Calculated properties

| formula | symmetry | theory | result |
|---|---|---|---|
| C16H11BrCl2O2 | No. 2 | r2SCAN+rVV10 | C 2p electron count per atom (filled states) 2.7; carbon 2p band centre (filled states only, valence band top at zero) -5.21 eV; H 1s electron count per atom (filled states) 0.7; hydrogen 1s band centre (filled states only, valence band top at zero) -5.90 eV; O 2p electron count per atom (filled states) 4.4; oxygen 2p band centre (filled states only, valence band top at zero) -3.98 eV |
| AcCoF6 | No. 12 | hybrid DFT (HSE06) | calculated band gap 4.22 eV |
| La5In2Ge | No. 55 | DFT (r2SCAN) | principal component of the electric field gradient at the indium site 5.96 ×10²¹ V/m²; electric field gradient asymmetry η at the indium nucleus 0.51; magnitude of the In quadrupole coupling constant 111 MHz; highest zero-field quadrupole resonance frequency of the In nuclei 18.1 MHz; principal component of the electric field gradient at the germanium site 5.85 ×10²¹ V/m²; electric field gradient asymmetry η at the germanium nucleus 0.61 |
| LaOs2Si2 | I4/mmm | DFT (r2SCAN) | reflectivity (450 nm) 39 %; reflectivity (550 nm) 39 %; reflectivity (633 nm) 35 %; reflectivity (650 nm) 36 % |
| C8H12N2O6 | No. 14 | r2SCAN+rVV10 shifted to the HSE06 gap | static index of refraction (electronic only) 1.71; electronic dielectric constant 2.93; RI at 589 nm 1.76; Δn (long-wavelength limit) 0.213; birefringence at a wavelength of 589 nm 0.254; Abbe coefficient 21 |
| MnTi6S12 | No. 12 | DFT (r2SCAN) | magnetic polarization J 0.11 T; spin polarization of the density of states at the Fermi level -39 % |
| Ba4Cu3In | No. 25 | DFT (r2SCAN) | bulk resistivity times mean free path along the axis where the product is largest 45.1 ×10⁻¹⁶ Ω m² |
| RbUNbO6 | No. 74 | r2SCAN shifted to the HSE06 gap | photon energy hν at the 1 per micron onset of direct absorption 3.97 eV; calculated onset energy in excess of the band gap Eg 0.56 eV; photon energy hν at the 10 per micron onset of direct absorption 4.22 eV; 589 nm absorption coefficient due to k-conserving transitions 0.00 per μm; photovoltaic efficiency limit of a 0.5 μm film from direct optical transitions 0.2 % |